Calculated properties

Tm6SeO12 [R-3] by r2SCAN meta-GGA => maximum directional lattice thermal conductivity at 300 K from the Boltzmann transport equation with r2SCAN 6.24 W/mK
InAs by r2SCAN+rVV10 => maximum directional lattice thermal conductivity at 300 K from the Boltzmann transport equation with r2SCAN 26.85 W/mK